PBEsol run on La2Ga2AlAs5 [#119] finished: density of states within about 0.2 eV of the Fermi level = 0.160 states/eV per atom
PET-OMAD-S (machine-learned potential) run on InAlSb2 [#160], +1.6% strain applied along the [11-20] axis finished: energy relative to the unstrained cell = 1.550 meV/atom, uniaxial stress, positive in tension = 0.986 GPa
HSE06 run on Ga5P3Sb2 [R3m], +3% biaxial strain in the (11-20) plane finished: energy relative to the unstrained cell = 20.62 meV/atom, mean in-plane stress, positive in tension = 4.400 GPa
SCAN0 run on CsLiZrF6 [#149] finished: volume = 18.2 Å³ per atom
r2SCAN run on lead chloride [#11] finished: mean electronic relative permittivity = 4.036, long-wavelength refractive index (mean over directions) = 2.009; vs expt.: PbCl2 (Pnma): electronic permittivity = 4.5 (square of refractive index); PbCl2 (cotunnite, Pnma): refractive index = 2.2172 (at 589 nm)
HSE06 run on BeZn4S5 [#119], +1.2% (001) biaxial strain finished: calculated band gap = 3.65 eV
optB88-vdW run on HfPd2In [#225] finished: volume = 17.9 Å³ per atom
r2SCAN run on BaZnF5 [#15] finished: formation energy = -2.83 eV per atom